DFT results

At the r2SCAN+rVV10 level, a random alloy of Te0.747S0.253 [P3121] shows a ΔH$_{mix}$ of 37.5 meV atom⁻¹, an interaction parameter Ω of 0.199 eV per shared site, a ρ$_{calc}$ of 5.37 g cm⁻³ and a unit-cell volume increase over the Vegard value of 0.6 %.

According to r2SCAN+rVV10 with HSE06 band edges, a tellurium interstitial (Te$_{i}$) in GaAlTe$_{3}$ [Cc, monoclinic] (at the allowed chemical potentials that minimize its formation energy) has a defect formation energy at the valence band maximum (q = +2) of 1.26 eV, a defect formation energy at the valence band maximum (q = +1) of 1.36 eV, a defect formation energy at the valence band maximum (q = 0) of 1.69 eV, a defect formation energy at the valence band maximum (q = -1) of 3.25 eV and a defect formation energy at the valence band maximum (q = -2) of 4.83 eV.